Ta3Nb5P8 (Cm), Ge substituting for P (site 4 of 8), 1 in 16 by PBEsol => substitution energy 1.9 eV
Fe3Ge (Pm-3m, #221), point defect Zn_Ge, doped with 12.5% zinc by r2SCAN => density of states within about 0.4 eV of the Fermi level 0.466 states/eV per atom, spin polarisation near the Fermi level -5.27 %, net spin moment of the cell 61.24 μB, largest spin moment on one atom 2.713 μB
Ag3AsS4 (Pmn21), Br substituting for S (site 1 of 3), 1 in 16 by HSE06 => substitution energy 0.1 eV
Y5AgSe4 (C2/m) by PET-MAD-S 1.6 (machine-learned potential) => bulk modulus 73 GPa
In2AlP3 (C222, #21), point defect Al_In⁰ (site 2 of 3), 48-atom host supercell by DD-r2SCANH => calculated widest gap near the Fermi level 2.521 eV, calculated gap between filled and empty levels 2.521 eV
ordered AlP0.5As0.25Sb0.25 (P3m1, #156) by PBEsol => elastic constant C13 37.37 GPa, elastic constant C33 147.8 GPa, elastic constant C44 29.35 GPa, Poisson's ratio (Hill average) 0.280, Vickers hardness (empirical estimate) 5.602 GPa, longitudinal speed of sound in a polycrystal 6.064 km/s
Bi3InSb2Te9, point defect V_Te⁰ (site 2 of 9) in a sheet, 30-site supercell, all Δμ = 0 relative to the elemental phases by HSE06 => defect formation energy 1.6 eV
ZrIrGa5 (P4/mmm), neutral Ir-on-Ga antisite (12-fold site), 28-atom cell by mBEEF => density of states within about 0.4 eV of the Fermi level 0.284 states/eV per atom